First-principles data

[rev-vdW-DF2] clean Cu(100), ordered monolayer of the thiol C4H10S (R-SH → RS* + ½ H2, R = butyl), areal density 5.26 nm⁻², 2-molecule supercell (remark: not checked against measurements; without the metal adatoms that real thiolates bind): reaction energy per molecule relative to the uncoated surface and gas-phase molecules (negative = favorable) = -1.65 eV, energy change per unit area on reaction of the gas with the uncoated surface (negative if energy is released) = -8.7 eV/nm²
[optB88-vdW on rev-vdW-DF2 geometries] clean α-Al2O3(0001) surface, ordered monolayer of the sulfonic acid C12H26O3S (R-SO3H → RSO3* + H*, R = dodecyl, H* on a surface anion), areal density 5.11 nm⁻², 1-molecule supercell (remark: not checked against measurements): reaction energy per molecule relative to the uncoated surface and gas-phase molecules (negative = favorable) = -3.88 eV
[rev-vdW-DF2] bare anatase TiO2(101), ordered monolayer of the sulfonic acid C4H10O3S (R-SO3H → RSO3* + H*, R = butyl, H* on a surface anion), 2.58 molecules per nm², 1 per cell (remark: not checked against measurements): reaction energy per molecule relative to the uncoated surface and gas-phase molecules (negative = favorable) = -2.04 eV, energy change per unit area on reaction of the gas with the uncoated surface (negative if energy is released) = -5.3 eV/nm²
[rev-vdW-DF2] clean W(110), ordered monolayer of the carboxylic acid C9H18O2 (R-COOH → RCOO* + ½ H2, R = octyl), areal density 3.54 nm⁻², 1-molecule supercell (remark: not checked against measurements; a carboxylate has bent over, and binds through its carbon too): reaction energy per molecule relative to the uncoated surface and gas-phase molecules (negative = favorable) = -2.88 eV, energy change per unit area on reaction of the gas with the uncoated surface (negative if energy is released) = -10.2 eV/nm²
[rev-vdW-DF2] bare monoclinic HfO2(-111), ordered monolayer of the phosphonic acid C6H6F9O3P (R-PO(OH)2 → RPO3H* + H*, R = 1H,1H,2H,2H-perfluorohexyl, H* on a surface anion), 3.44 molecules per nm², 3 per cell (remark: not checked against measurements): reaction energy per molecule relative to the uncoated surface and gas-phase molecules (negative = favorable) = -3.58 eV, energy change per unit area on reaction of the gas with the uncoated surface (negative if energy is released) = -12.3 eV/nm²
[optB88-vdW on rev-vdW-DF2 geometries] clean Ru(0001), ordered monolayer of the thiol C12H26S (R-SH → RS* + ½ H2, R = dodecyl), areal density 3.97 nm⁻², 1-molecule supercell (remark: not checked against measurements): reaction energy per molecule relative to the uncoated surface and gas-phase molecules (negative = favorable) = -3.45 eV
[optB88-vdW on rev-vdW-DF2 geometries] bare (100) surface of TiN, ordered monolayer of the phosphonic acid C12H11O3P (R-PO(OH)2 → RPO3H* + ½ H2, R = biphenyl-4-yl), areal density 3.74 nm⁻², 1-molecule supercell (remark: not checked against measurements): reaction energy per molecule relative to the uncoated surface and gas-phase molecules (negative = favorable) = -4.19 eV
[optB88-vdW on rev-vdW-DF2 geometries] Si(111):H (1 H per topmost Si), ordered monolayer of the alkyne C6H10 (Si-H* + R-C≡CH → Si-CH=CHR*, R = butyl), areal density 3.13 nm⁻², 2-molecule supercell (remark: not checked against measurements): reaction energy per molecule relative to the uncoated surface and gas-phase molecules (negative = favorable) = -2.39 eV